Simulation summary

Ir3Mn (I4/mmm) was studied in r2SCAN, where its principal EFG component Vzz at the Mn site equals -0.80 ×10²¹ V/m², its EFG asymmetry parameter η at the Mn site equals 0.00, its Mn quadrupolar coupling constant CQ (absolute value) equals 6.37 MHz and its position of the highest-frequency peak in the manganese NQR spectrum equals 1.91 MHz.